Calculated properties

Formula & Space group & System & Method & Remark & Theoretical energy gap [eV] \\
\hline
orthorhombic ordered Sn0.5Si0.5O2 & Cmmm & +1% uniaxial strain parallel to [100] & GW (G0W0 from LDA) & - & 3.7 \\
tetragonal ordered InP0.5As0.5 & P-4m2 & - & r2SCAN+D3(BJ) & - & 0.6 \\
HfZrW4 & F-43m & +4.5% biaxial strain in the (001) plane & TPSS & - & 0.0 \\
trigonal ordered In0.5Ga0.5S0.5Te0.25Se0.25 & P3 & - & rev-vdW-DF2 & - & 0.0 \\
monoclinic ordered CdS0.4Se0.6 & C2/m & [100], [010] shear strain component = +6.75% & PBE+D3 & - & 0.0 \\
tetragonal ordered Ba0.5Sr0.5HfO3 & P4/mmm & - & PBE0@PBE & - & 6.1 \\
Cu2ZrP2 & P-3m1 & - & PBE & - & 0.0 \\
TiTa2NbAl8 & Imm2 & - & PBEsol & - & 0.0 \\
Mg3Zn3W2N8 & Pm & - & PBE & - & 3.0 \\
orthorhombic NiCo7 & Pmm2 & -1.5% (001) biaxial strain & r2SCAN & - & 0.0 \\
orthorhombic Ti2LuRbO6 & Amm2 & at the lattice parameters of KLuTi2O6 & HSE06 & - & 3.9 \\
tetragonal MnLiAs & P4/nmm & - & PBEsol & doubtful: the gap is so narrow that the bands may be crossed or inverted & 0.1 \\